DFT results

crystal, system, theory, remark, result
AlHCl2* → AlHCl* + Cl* on Ru(0001), -, r²SCAN+rVV10//rev-vdW-DF2, this method puts whole depositions too far uphill, ΔE_rxn (species adsorbed separately) -0.38 eV
Si(100)-(2×1)-H phase with all dimers doubly occupied as H–Si–Si–H, "band of the symmetric Hf-Cl stretch of Cl bonded to Hf (one mode per cell) at the reacting site after the step Si-H* + HfCl4 → Si-HfCl3* + HCl, computational cell 1.2 nm² in area", r²SCAN+rVV10, the product may have lower forms, ⟨d⟩ of the stretching bonds 2.304 angstrom; bond-parallel Cartesian force constant k_∥ between the two bonded atoms 16.1 eV/Å²
reaction SnFCl2(g) + e⁻ → SnFCl⁻(g) + Cl(g), -, CCSD(T)//ωB97X-D3(BJ), not checked against measurements, 0 K thermochemical limit for the reaction 0.31 eV
"HF adsorbed on aminated monoclinic HfO2(001), with 3.8 bridging NH2 and 3.8 bridging OH per nm²", "coverage 0.95 per nm², intact", rev-vdW-DF2//r²SCAN+rVV10, "not checked against measurements; the surface is metastable, as it has a lower form; at best metastable, as a reacted form is lower in r2SCAN+rVV10", adsorption energy (negative if bound) -0.40 eV
"monolayer of MoS2, then modified (S replaced by O: 2.9 per nm²)", "recoil ejection of MoO from the surface, kick along the outward normal to the group MoO as a whole with ligands that it shared with its neighbours, which has 4 Mo-S, 1 Mo-O and 2 O-Mo bonds to the surface and whose Mo lies 1.66 Å below the highest atom, 1.40 nm² cell at 0 K", r2SCAN, -, mean Bader charge on the bonded Mo neighbors before the kick 1.25 e; mean Bader charge on the bonded O neighbors before the kick -0.94 e; mean Bader charge on the bonded S neighbors before the kick -0.55 e
the gas-phase dissociative electron attachment e⁻ + AsH(NH2) → AsH + NH2⁻, -, r²SCAN-D4//ωB97X-D3(BJ), not checked against measurements, 0 K thermochemical limit for the reaction 2.12 eV
P4mm PbTiO3(001) slab between two IrO2-terminated SrIrO3(001) electrodes held at the same potential, "PbO-terminated film of 17 cation planes, cubic perovskite SrIrO3 electrodes coherently strained to the film, sharp interfaces, monodomain", r²SCAN+rVV10, "not checked against measurements; a band edge is near the Fermi level in r2SCAN+rVV10, so carriers may spill into the film", "E_⊥ in the film (normal to the film plane, negative if opposing P) -3.4 MV/cm"
reaction AlH2(Cp)* → AlH(Cp)* + H* on Al/Co-terminated CoAl(110), -, optB88-vdW//rev-vdW-DF2, this method puts whole depositions too far uphill, ΔE_rxn (species adsorbed separately) 0.01 eV
amorphous Al2O3 surface bearing 7.2 OH groups per nm², "Hf(NO3)4 adsorbed, 1.11 nm² of surface per supercell", transition-state theory on HSE06-D3(BJ)//r²SCAN+rVV10, not checked against measurements; includes a surface proton's move; one patch of a glass that a learned potential made; the slab has a lower form, k_B T² d ln k_des/dT for molecular desorption at 250 °C 2.14 eV; log10 of the molecular desorption rate constant in s⁻¹ at 150 °C -5.6; log10 of the molecular desorption rate constant in s⁻¹ at 250 °C -0.7; log10 of the molecular desorption rate constant in s⁻¹ at 350 °C 2.6; log10 of the molecular desorption rate constant in s⁻¹ at 450 °C 4.9
the reaction SiH2OCH(CH2N(CH3)2)(CH3)* → SiHOCH(CH2N(CH3)2)(CH3)* + H* on Cu(111), -, harmonic transition-state theory on RPBE//rev-vdW-DF2, -, "200 °C forward rate constant, log10(k/s⁻¹) 12.0; 300 °C forward rate constant, log10(k/s⁻¹) 12.2; 400 °C forward rate constant, log10(k/s⁻¹) 12.4; log10 k_b (s⁻¹ per site, unit coverages) at 300 °C 11.3"
gaseous GeHI, name: iodogermylene, ωB97X-D3(BJ), -, mode 1 harmonic frequency (3 modes sorted low to high) 260 cm^-1; mode 2 harmonic frequency (3 modes sorted low to high) 699 cm^-1; mode 3 harmonic frequency (3 modes sorted low to high) 1966 cm^-1
β-Si3N4(0001) with 6.0 NH2 and 6.0 NH per nm², "etch step (*N)2SiF2 + H2(g) → (*N)SiHF2 + *NH (H2 breaking the Si-N back bond; once the site has reacted with 1 HF; the site also has a dative bond to *NH2), 1.50 nm² cell", RPBE//r²SCAN+rVV10, r2SCAN+rVV10 missed its lab check on barriers, intrinsic activation energy (relative to the adsorbed reactant) 1.88 eV; TS energy relative to separated reactants 1.88 eV
CH3CH2CHC* → CH3CHCHC* + H* on Ru/Si-terminated RuSi(110) with the CsCl structure, -, RPBE//rev-vdW-DF2, not checked against measurements, ΔE_rxn (species adsorbed separately) 0.49 eV
Ge on Zn's site near the interface of amorphous Al2O3 on amorphous InGaZn4O7, 2.3 Å into the amorphous InGaZn4O7 from interface 1, HSE06, one site in one model; shallow levels aren't counted, equilibrium charge state over the entire bandgap of amorphous InGaZn4O7 2 e
interstitial H in amorphous InGaZnO4 (cooling rate of 270 × 10¹² K/s), "168-atom supercell, sample 2, E_F at the CBM, referenced to ½H2", DD-PBE0, a learned potential made the glass; not checked against measurements, "ΔE_f of the most stable configuration among the sites, q = +1 -0.72 eV; defect formation energy at the lowest-energy site (q = -1, only the hydride counted for q = -1) 0.11 eV"
amorphous In-Ga-Zn oxide (In:Ga:Zn = 5:1:6), "O atom (neighbours Zn at 2.00 Å (which has 3 O), In at 2.09 Å (5 O), Zn at 2.17 Å (5 O), Zn at 2.19 Å (4 O); 2.9 Å from the defect) at an O vacancy (charge 0; the missing O was bonded to 2 In and 2 Zn; nearest metals In at 1.6 Å, Zn at 1.8 Å, Zn at 2.1 Å, In at 2.3 Å and Ga at 3.7 Å), 1 eV broadening, energy scale calibrated to ZnO's measured peak", r²SCAN with a full core hole, not checked against measurements; a learned potential made the glass, O K-edge absorption cross section at the 1st of 5 peaks 0.75 Mb; peak absorption cross section at the oxygen K edge (2nd peak out of 5) 0.92 Mb; oxygen K-edge X-ray absorption cross section at peak 3 of 5 0.63 Mb; O K-edge XAS intensity at the top of peak 4 of 5 (as a cross section) 0.36 Mb; O K-edge XAS intensity at the top of peak 5 of 5 (as a cross section) 0.43 Mb
gas-phase dissociative electron attachment e⁻ + Nb(NtBu)(OH)2 → Nb(OH)2⁻ + NtBu, -, r²SCAN-D4//ωB97X-D3(BJ), not checked against measurements, 0 K thermochemical limit for the reaction 4.87 eV
gaseous SiMe2(NCO), name: (isocyanato)dimethylsilicon, ωB97X-D3(BJ), -, zero point energy (ZPE) 2.391 eV
"Pbcn-phase Hf0.5Zr0.5O2 with Sc and Nb substituting 12.5% and 12.5% of the cations, respectively", "fully relaxed Hf12Zr12Sc4Nb4O64 supercell, one special quasi-random structure", LDA, not checked against measurements, ΔE vs. Pca2_1 115.7 meV per formula unit
0.50 ML O/Mo(110) in the (2×1) phase (3-fold hollow sites), "reaction Hf(NMe2)4 → Hf(NMe2)3* + NMe2* (Hf(NMe2)4 = tetrakis(dimethylamido)hafnium), 1.12 nm² of surface per supercell", r²SCAN+rVV10, not checked against measurements, energy of the adsorbed products relative to the separated reactants -3.51 eV
MgO, "gallium on the magnesium site, defects of charge +1 at 1 × 10²⁰ cm⁻³, no scattering by free electrons or holes", r²SCAN + T-matrix and Boltzmann transport, this method missed its lab check on dopants that give free carriers; the defect's scattering is probably a little low, mean phonon-defect scattering rate at 2 THz (force-constant perturbation only) 0.018 ns⁻¹; mean phonon-defect scattering rate at 3 THz (force-constant perturbation only) 0.094 ns⁻¹; mean phonon-defect scattering rate at 4 THz (force-constant perturbation only) 0.24 ns⁻¹; mean phonon-defect scattering rate at 6 THz (force-constant perturbation only) 2.3 ns⁻¹; mean phonon-defect scattering rate at 8 THz (force-constant perturbation only) 26 ns⁻¹; mean phonon-defect scattering rate at 12 THz (force-constant perturbation only) 70 ns⁻¹
one Bi atom on a free-standing pristine HfSe2 monolayer with the octahedral 1T structure, -, r²SCAN+rVV10, not checked against measurements; may not be converged; assumes that the spin changes freely, "permeation barrier across the sheet, referenced to the landing site 3.27 eV"
"Ir(111), with a quarter layer of O in fcc hollows (2×2)", "Ge atom (in GeH2; bonded to 2 H, and to 2 Ir of the surface) of reacted GeH4 (split into GeH2 (on Ir) and 2 × H (on Ir)), coverage 0.98 per nm²", RPBE ΔSCF on r²SCAN+rVV10 geometries, not checked against measurements; a 3p hole stands in for the 3d one; other products may be lower, "Ge 3d5/2 binding energy shift relative to Ge bonded to 4 H in gas-phase GeH4, with the work function of the adsorbate-free surface added -2.23 eV"
anatase polymorph of TiO2 with 1 O-site vacancy and substitution of 2 Ti by Al per 16 formula units, "stress-free P2/m cell, most stable atomic arrangement found, axes from the ideal anatase unit cell (a ≤ b)", LDA, the same calculation in r2SCAN+rVV10 missed its lab check; its symmetry isn't settled, soft-mode frequency along the a axis 210 cm^-1; soft-mode frequency (E ∥ b) 246 cm^-1; frequency of the soft mode polarized along c 327 cm^-1; Δε_soft/ε_ion along a 0.10; relative contribution of the soft mode to the lattice dielectric constant along b 0.32; proportion of the ionic dielectric response along c arising from the soft phonon 0.13